At the HSE06@PBE level, LaLuAl2O6 [I-42m] (pressure: 6 GPa) shows a calculated smallest direct gap of 5.601 eV.

At the HSE06@PBE level, Al3B5N8 [Pmm2] (at 2 GPa) shows a calculated smallest direct gap of 4.098 eV.

At the GGA-PBEsol level, Li2SbNbO6 [R-3] shows a ρ of 5.125 g/cm^3, an average nearest-neighbor distance ⟨dNN⟩ of 1.972 Å, a unit-cell edge length a of 5.150 Å, a lattice parameter c of 13.73 Å and an average Sb-site bond length (6 nearest neighbors) of 1.988 Å.

According to SevenNet-0 (machine-learned potential), PbCdSeTe [R3m] (+3% uniaxial deformation along [11-20], cell otherwise fixed) has a strain energy per atom of 4.017 meV per atom and a uniaxial normal stress (compression negative) of 1.317 GPa.